Simulation summary

Q: What does r2SCAN+rVV10 give for a free-standing brookite TiO2(111) slab with 6 cation layers (indexed on a 9.2 × 5.4 × 5.1 Å cell, bare) (remark: not checked against measurements)?
A: The mean bond length of O bound to 2 cations (at the surface) is 1.83 Å, the mean Bader charge of O bound to 2 cations (at the surface) is -1.06 e, the mean bond length of O bound to 3 cations (at the surface) is 1.97 Å and the mean Bader charge of O bound to 3 cations (at the surface) is -1.19 e.

Q: What does r2SCAN+rVV10 give for an antipolar Pbca Hf0.5Zr0.5O2 (011) slab in vacuum (12 cation layers) (indexed on a 10.0 × 5.2 × 5.1 Å cell, Hf and Zr in alternate planes, bare) (remark: not checked against measurements)?
A: The mean bond length of O bound to 2 cations (at the face with the higher vacuum level) is 2.01 Å, the mean Bader charge of O bound to 2 cations (at the face with the higher vacuum level) is -1.26 e, the mean bond length of O bound to 3 cations (at the face with the higher vacuum level) is 2.14 Å and the mean Bader charge of O bound to 3 cations (at the face with the higher vacuum level) is -1.32 e.